Relaxed structures from a DFT study of Ti(OiPr)4 adsorbed on bare Cu2O(111)

They can include metastable forms and reference structures, such as a clean host or a free molecule. Learned potentials proposed many of the starting structures, and made any amorphous part.

A slab (C12Cu64H28O36Ti), relaxed in r2SCAN+rVV10 with the first 48 atoms held:
141
Lattice="11.9648 0 0 -5.9824 10.3618 0 0 0 33" pbc="T T F"
O 3.5 1.739 5
O 9.482 1.739 5
O 0.509 6.92 5
O 6.491 6.92 5
Cu -1.04 2.603 5.627
Cu 4.942 2.603 5.627
Cu -4.031 7.784 5.627
Cu 1.951 7.784 5.627
Cu 3.378 0.077 5.687
Cu 9.361 0.077 5.687
Cu 2.124 2.662 5.716
Cu 8.107 2.662 5.716
Cu 0.387 5.258 5.687
Cu 6.369 5.258 5.687
Cu -0.867 7.843 5.716
Cu 5.116 7.843 5.716
O 0.505 3.472 6.111
O 6.487 3.472 6.111
O -2.486 8.653 6.111
O 3.496 8.653 6.111
Cu -2.011 4.684 6.224
Cu 3.971 4.684 6.224
Cu -5.002 9.865 6.224
Cu 0.98 9.865 6.224
O -0.15 0.395 7.472
O 5.833 0.395 7.472
O -3.141 5.576 7.472
O 2.841 5.576 7.472
Cu 0.05 3.676 7.914
Cu 6.032 3.676 7.914
Cu -2.941 8.857 7.914
Cu 3.041 8.857 7.914
Cu 1.334 1.229 8.211
Cu 4.325 1.218 8.158
Cu 7.316 1.229 8.211
Cu 10.307 1.218 8.158
Cu -1.658 6.41 8.211
Cu 1.334 6.399 8.158
Cu 4.325 6.41 8.211
Cu 7.316 6.399 8.158
Cu 2.772 3.872 8.253
Cu 8.754 3.872 8.253
Cu -0.219 9.053 8.253
Cu 5.763 9.053 8.253
O 2.842 2.11 8.836
O 8.824 2.11 8.836
O -0.149 7.291 8.836
O 5.833 7.291 8.836
O -0.322 3.752 9.733
O 2.749 8.952 9.749
O -3.155 9.159 9.74
O 5.777 3.796 9.758
Cu 4.235 4.668 10.319
Cu -1.751 4.764 10.346
Cu 1.182 4.589 10.435
Cu 7.256 4.741 10.36
Cu 2.716 7.216 10.404
Cu -3.173 7.435 10.429
Cu -4.697 9.921 10.434
Cu -0.274 2.045 10.459
Cu 5.832 2.104 10.52
Cu 1.294 9.818 10.52
Cu 4.247 9.787 10.468
Cu -1.631 9.958 10.461
Cu 2.872 2.291 10.645
Cu 8.759 1.866 10.655
Cu -0.192 7.146 10.661
Cu 5.875 7.164 10.66
O 2.695 5.47 11.018
O -3.241 5.685 10.997
O 11.711 0.32 11.148
O 5.846 0.398 11.25
Cu 2.879 0.561 12.521
O 8.708 1.591 12.482
O 2.899 2.421 12.475
Cu 8.855 4.595 12.536
O -0.286 7.003 12.492
O 6.024 7.052 12.495
Cu -4.512 8.196 12.633
Cu -1.728 8.158 12.618
Cu 3.652 5.432 12.656
Cu 1.152 2.972 12.757
Cu -0.453 5.187 12.798
Cu 1.362 7.769 12.841
Cu 2.825 10.149 12.835
Cu 0.309 0.199 12.903
Cu 10.168 2.609 12.931
Cu 4.387 7.769 12.933
Cu 5.411 0.091 13.026
Cu 7.352 2.721 13.008
Cu 4.521 3.115 13.003
Cu 6.061 5.302 13.058
O -3.12 9.214 13.295
O -0.39 3.535 13.527
O 2.866 8.49 13.542
O 6.047 3.665 13.81
H -2.354 6.651 14.392
O -5.122 10.26 14.679
H 7.183 0.856 14.797
O -1.121 9.954 14.763
H 10.8 0.138 14.89
H 2.268 3.068 14.961
H 8.818 5.195 15.03
H 0.562 8.822 15.071
Ti -3.17 9.853 15.147
H 7.27 7.089 15.179
C -2.756 6.185 15.299
C 11.678 0.116 15.556
H 4.512 2.114 15.639
H -0.07 2.263 15.565
C 0.006 9.608 15.607
C 6.912 0.439 15.775
H 3.319 4.207 15.818
C 2.742 3.285 15.922
C -3.861 7.034 15.899
H 5.448 8.371 15.944
H -1.931 6.042 16.001
O -3.394 8.365 16.125
H 7.838 0.129 16.266
O 3.001 0.897 16.27
C -0.197 1.444 16.275
C 3.664 2.15 16.34
H 6.445 1.232 16.362
C 5.528 9.308 16.5
H 1.953 3.446 16.659
H 10.842 1.614 16.831
H -1.008 8.128 16.817
C -0.439 9.046 16.943
H 0.638 1.443 16.977
H 7.229 5.437 17.033
H 4.613 9.436 17.082
C 7.603 6.448 17.206
H 6.372 9.246 17.189
H 0.443 8.827 17.549
H -1.063 9.76 17.483
H 6.799 7.049 17.628
C 4.183 2.358 17.754
H 4.719 3.307 17.82
H -3.544 6.4 17.928
H 4.859 1.558 18.052
H 3.346 2.382 18.455
